Ba6Si2I3Br in C2/m | r²SCAN+rVV10 | Br 4p electron count per atom (filled states) 5.8 | EF-referenced center of mass of the occupied Br 4p partial DOS -5.75 eV
Ba2GdCu5S6 in C2/m | hybrid DFT (HSE06) | calculated minimum direct band gap 2.05 eV